LAK run on Ga₃PAs₂ [I4̄m2, No. 119], lattice fixed to that of Al₃PAs₂ finished: mean electron effective mass = 0.09 electron masses
DFT (LDA) run on Zn2GaSc3O8 [Cm], on the lattice of Zn2GaAl3O8 finished: mean electron effective mass = 0.49 electron masses
DFT (r2SCAN) run on ordered In₀.₈Al₀.₂As [R3m, No. 160] finished: mean electron effective mass = 0.03 electron masses
TPSS run on GeSi₁₃ [R3m, No. 160] finished: mean electron effective mass = 0.27 electron masses
DFT-PBE run on ordered PbSe₀.₅Te₀.₅ [Pm, No. 6], +3% equibiaxial strain in (010) finished: mean electron effective mass = 0.29 electron masses
DFT-PBE run on Ba2ZrSnO6 [Fm-3m], +1.5% uniaxial strain along [111], other dimensions held finished: mean electron effective mass = 0.45 electron masses
DFT (r2SCAN) run on ordered Mg₀.₂Zn₀.₈O [C2/m, No. 12] finished: mean electron effective mass = 0.25 electron masses
GLLB-SC run on Ca2OF2 [Cmmm], at 4.5 GPa finished: mean electron effective mass = 0.70 electron masses
mBJ run on AlGe₂TaO₆ [Fm3̄m, No. 225] finished: mean electron effective mass = 0.34 electron masses
DFT (LDA) run on Sn3S5Se [P3m1] finished: mean electron effective mass = 0.34 electron masses
WC run on GeSi3O8 [C2/m], +2% biaxial strain in the (100) plane, other dimensions held finished: mean electron effective mass = 0.41 electron masses
DFT-PBEsol run on AlScO₃ [Cm, No. 8] finished: mean electron effective mass = 1.88 electron masses
DFT-PBEsol run on NbScSr₂O₆ [I4/m, No. 87] (remark: doubtful) finished: mean electron effective mass = 0.77 electron masses
DFT (LDA) run on PbGeO₂ [Cm, No. 8], pressure: 2 GPa finished: mean electron effective mass = 0.46 electron masses
AM05+U run on HgCaC₂O₆ [R3̄, No. 148] finished: mean electron effective mass = 0.97 electron masses
DFT-PBEsol run on Li2Pb2Mg2O5 [P-3m1] (remark: doubtful: the gap is so narrow that the bands may be inverted) finished: mean electron effective mass = 0.47 electron masses
DFT-PBEsol run on Y2Sc5GaN8 [C222] (remark: doubtful: the gap is so narrow that the bands may be inverted) finished: mean electron effective mass = 0.19 electron masses
DFT (LDA) run on Ca3PCl3 [Pm-3m] finished: mean electron effective mass = 0.45 electron masses
DFT (r2SCAN) run on TiO₂ [C2/m, No. 12], lattice fixed to that of ZrO₂ (remark: doubtful: a control may not isolate what it is meant to, or may not be quite as described) finished: mean electron effective mass = 8.65 electron masses [observed: unstrained TiO2 (anatase, I41/amd): electron mass = 1 m_e (smallest effective mass, slightly oxygen-deficient)]
revPBE+D3(BJ) run on orthorhombic tridymite (SiO₂) [C222₁, No. 20], ε_[010] = +3%, uniaxial finished: mean electron effective mass = 0.86 electron masses [observed: SiO2 (amorphous): electron mass = 0.5 m_e (film, tunnelling effective mass, thermally grown thin oxide, Fowler-Nordheim tunnelling)]
AM05 run on Ti₂LuCsO₆ [Amm2, No. 38], pressure: 3 GPa finished: mean electron effective mass = 1.57 electron masses
PBEsol+D3 run on ordered SnS₁.₅Se₀.₅ [P3m1, No. 156], -1.2% equibiaxial strain in (0001) finished: mean electron effective mass = 0.32 electron masses
PW91 run on Li2TaNbO6 [R-3], -2% uniaxial strain along [1-100] (remark: doubtful) finished: mean electron effective mass = 0.61 electron masses
DFT (LDA) run on InGa3P4 [Cm] finished: mean electron effective mass = 0.10 electron masses
DFT (LDA) run on monoclinic ZrO₂ [P2₁/c, No. 14], +2% [001] uniaxial strain, lateral dimensions fixed finished: mean electron effective mass = 1.47 electron masses
DFT (r2SCAN) run on Pb2ZrTiO6 [P4mm], +1.5% uniaxial strain along [100] (remark: doubtful) finished: mean electron effective mass = 0.90 electron masses
PBE+D4 run on Ga2BP3 [Imm2], at 20 GPa finished: mean electron effective mass = 0.31 electron masses
SCAN run on CaLi₂SiO₄ [I4̄2m, No. 121], pressure: 10 GPa finished: mean electron effective mass = 0.53 electron masses
DFT (r2SCAN) run on AlGa₃B₂N₆ [Cm, No. 8] finished: mean electron effective mass = 0.37 electron masses
DFT (LDA) run on GaIn₂BiO₆ [R3, No. 146] finished: mean electron effective mass = 0.50 electron masses
DFT (LDA) run on tetragonal HgCu₂I₄ finished: mean electron effective mass = 0.16 electron masses
WC run on orthorhombic Ca₂Si, ε_[010] = -3%, uniaxial finished: mean electron effective mass = 0.15 electron masses